When a surface O atom (bonded to 2 Zn, and to Al of the adsorbate; 0.1 Å below the adsorbate-free surface's top heavy atom) beside the adsorbed product of the step O-AlMeCl* + H2O → O-AlCl(OH)* + CH4 (earlier: AlMe2Cl monomer binds at O-H and loses Me as CH4) on a-InGaZnO4 (6.9 OH/nm²) (coverage 0.86 per nm²) is calculated with PBEsol ΔSCF on r²SCAN+rVV10 geometries (remark: its lab check passed, but had no case like this; one small patch, and a learned potential made the glass; the surface is metastable, as it has a lower form; the product may have lower forms), the O 1s XPS binding energy referred to the vacuum level of the surface before adsorption and calibrated to a single measured peak is 535.16 eV and the ΔBE(O 1s) vs. the substrate peak is 0.52 eV.

When Hf at the Si position neighboring an O vacancy (HfSi–VO) in α-quartz silica (P3221) (net spin 0 μB at charge 0 and 1 μB at charge -1) is calculated with HSE06 (remark: the same atoms are lower as another defect), the generalized coordinate change ΔQ, charge states 0/-1 is 2.25 amu^½ Å and the ΔR_max between charge states 0 and -1 is 0.19 Å.

When Ni at the Hf position (NiHf) in monoclinic hafnia is calculated with HSE06 (remark: this method missed its lab check on levels), the PL band width W(300 K) for electron capture by the -1 state is 0.74 eV.

When (cyclopentadienyl)trimethoxohafnium adsorbed on a full inhibitor layer of aniline (bound by aniline → C6H6N* + ½ H2; 1.9 per nm²) on pristine Ru(0001) (1.57 nm² cell) is calculated with optB88-vdW//r²SCAN+rVV10 (remark: not checked against measurements), the adsorption energy for molecular (undissociated) adsorption, negative if favorable is -1.05 eV.

When the reaction N2H4* → NH2NH* + H* on Mo(110) precovered with 1.1 PhEt per nm² (1.75 nm² cell, PhEt: ethylbenzene) is calculated with rev-vdW-DF2 (remark: this method missed its lab check on clean surfaces' barriers; the clean surface's cell may differ in width), the change in apparent activation energy relative to the clean surface, both measured from the gas phase is 0.11 eV.

When a vacancy of Si next to interstitial H in diamond cubic Si (Fd-3m) (charge 0, spin 1/2, about Cs symmetry, nucleus: Si with 3 Si at 2.35 to 2.49 Å, 3.72 Å from the atom with the most spin, mean of 2 alike) is calculated with HSE06 (remark: the isotropic part lacks core polarization), the isotropic hyperfine interaction with the ²⁹Si nucleus is -26.9 MHz and the axial component b of the ²⁹Si hyperfine tensor (A∥ = a + 2b) is -1.82 MHz.